{"compound": "Sc3YIn2Al3N9", "space_group": "P31m, trigonal", "method": "DFT (LDA)", "remark": "doubtful: it includes the strain energy of another functional's geometry", "energy of mixing from ScInAlN3 and ScYAlN3 in the P3m1 structure [meV/atom]": -15.32}